Computed values

PBE0-D3(BJ)//ωB97X-D3(BJ) predicts that the loss of Cl⁻ from InCl2 on gas-phase electron attachment to leave neutral InCl (remark: not checked against measurements) has a thermochemical threshold at 0 K of -1.60 eV.
r2SCAN+rVV10 gives the reaction Si-H + HF → Si-F + H2 of one molecule with one Si-H bond in silicon-rich amorphous SiN:H network in which H makes up 13% of the atoms (Si52N56H16 cell) (cleavage of one 1.49 Å bond chosen for a low-lying product, between an attacked Si bonded to 1 H and 3 N and a leaving H bonded to 1 Si) (remark: the glass is a bond-switching model) a zero-point contribution to the precursor-state energy (referenced to the gas-phase molecule and pristine glass) of 0.07 eV, a zero-point energy (ZPE) contribution to the transition state energy, referenced to the isolated molecule and the empty glass of -0.03 eV and a zero-point energy correction to the energy of reaction (from the gas-phase molecule and the empty glass, with the by-product released as free gas) of -0.14 eV.